DFT results

Calculations on As2FeV [Pmc21] with DFT (r2SCAN) yield an average volume per atom of 16 Å^3/atom.

Calculations on YAuOSe [P4/nmm] with DFT (r2SCAN) yield an E(VB) − E(VB−1) of 0.00 eV.

Calculations on As2SSc6Te3 [C2/m] with DFT (r2SCAN) yield an imaginary part of the interband dielectric function at 0.5 eV of 37, an imaginary part of the interband dielectric function at 0.75 eV of 11, an imaginary part of the interband dielectric function at 1 eV of 5.1, an imaginary part of the interband dielectric function at 1.25 eV of 6.2, an imaginary part of the interband dielectric function at 1.5 eV of 11 and an imaginary part of the interband dielectric function at 2 eV of 9.1.

With DFT (r2SCAN), we obtain for AuNb4Ta4 [I4/mmm] a Ta–Ta nearest-neighbor distance of 2.82 Å, a minimum Ta–Nb interatomic distance of 2.85 Å and a minimum Ta–Au interatomic distance of 2.87 Å.

With DFT (r2SCAN), we obtain for BiCa2Rh2 [C2/c] a Rh–Rh nearest-neighbor distance of 2.57 Å, a minimum Rh–Bi interatomic distance of 2.71 Å and a minimum Ca–Rh interatomic distance of 3.04 Å.

Calculations on La2NiPd3As4 [P-4m2] with DFT (r2SCAN) yield an unscreened plasma frequency of 3.73 eV, a root-mean-square Fermi velocity of 5.58 ×10⁵ m/s, a ρλ of 20.4 ×10⁻¹⁶ Ω m², an ωp,min of 2.47 eV, a Drude plasma energy (maximum over directions) of 4.23 eV and a product of bulk resistivity and mean free path (ρ0λ) along the optimal axis of 15.7 ×10⁻¹⁶ Ω m².

Calculations on Na4O6SbSc [C2] with DFT (r2SCAN) yield an electron DOS effective mass of 0.49 m_0, a CB effective density of states at 300 K of 8.6e+18 per cm³, an energy separation to the next conduction band of 2.12 eV, an effective hole mass of 6.6 m_0, a density of states effective mass of holes of 14 m_0 and a valence band effective density of states Nv at 300 K of 1.3e+21 per cm³.

With DFT (r2SCAN), we obtain for AgPt(SO4)2 [C2/m] a magnitude of ms(Pt) with SOC of 0.53 μ_B.

Calculations on Ba2NpS6Y [P21/c] with r2SCAN+rVV10 yield a hull distance of 52 meV atom⁻¹, an atomization energy per atom of 5.38 eV/atom, a density ρ of 4.86 g/cc and a formation energy per atom including spin-orbit coupling of -2.170 eV/atom.

Calculations on MnSc3N4 [Cmmm] with DFT (r2SCAN) yield a mean Bader charge on manganese atoms of 1.50 e, a mean Bader charge on scandium atoms of 1.88 e and a mean Bader charge on nitrogen atoms of -1.78 e.

With DFT (r2SCAN), we obtain for Pd3SSe2 [P42/mbc] a conduction-band effective mass of 0.32 m_0.

Calculations on Br6K2TlU [C2/m] with r2SCAN+U yield an electron DOS effective mass of 1.0 m_0, a CB effective density of states at 300 K of 2.7e+19 per cm³, a spacing of the two lowest conduction bands in the spin channel of the CBM of 0.04 eV, an energy separation to the opposite-spin conduction band minimum of 0.31 eV, an effective hole mass of 25 m_0 and a density of states effective mass of holes of 7.6 m_0.